crystal & space group & case & method & remark & E_surf [J/m^2] \\
\hline
HfMoCN & P3m1 & (11-20) surface, 8.9 Å film & DFT (PBEsol) & - & 2.9 \\
Sr2ZrTiO6 & I4/m & (100) surface, 5.6 Å film & rigid-ion Morse (force field) & - & 1.5 \\
Pb1 Se2 Sn1 & No. 166 & (11-20) slab, 8.7 Å film & r2SCAN meta-GGA & doubtful: it includes the strain energy of another functional's geometry & 0.2 \\
Al2 Mg1 & No. 164 & (10-11) slab, 5.1 Å film & EAM (force field) & - & 0.7 \\
As2 Be2 Ca1 & No. 164 & (11-20) slab, 5.8 Å film & WC & doubtful: it includes the strain energy of another functional's geometry & 0.9 \\
FeSb & P63/mmc & (11-20) surface, 8.0 Å film & DFT (PBE) & - & 1.2 \\
hexagonal LaCl3 & P63/m & (0001) surface, 8.6 Å film & DFT (PBE) & doubtful: it includes the strain energy of another functional's geometry & 0.3 \\
Co1 Ir1 Ni1 Si6 & No. 156 & (11-20) slab, 7.7 Å film & DFT-LDA & doubtful: it includes the strain energy of another functional's geometry & 1.8 \\
rock-salt SrS & Fm-3m & (110) surface, 8.5 Å film & revPBE+D3(BJ) & - & 1.1 \\
alpha-cristobalite-like CO2 & No. 92 & (001) slab, 7.1 Å film & WC & - & -0.1 \\
ordered Mg0.5Zn0.5O & No. 31 & (100) slab, 9.8 Å film & rigid-ion Morse (force field) & - & 1.3 \\
Ru3 Ta1 & No. 221 & (111) slab, 8.9 Å film & PET-OMAD-S (machine-learned potential) & - & 2.5 \\